Simulation summary

Within r2SCAN + SOC, Ti4FeCo5 (#123) is found to have a magnetic anisotropy constant of -0.43 MJ/m³ and a magnetic anisotropy energy of -0.057 meV per magnetic atom. Within r2SCAN + SOC, FeCo15Ni4 (#123) is found to have a magnetic anisotropy constant of -0.10 MJ/m³ and a magnetic anisotropy energy of -0.0069 meV per magnetic atom.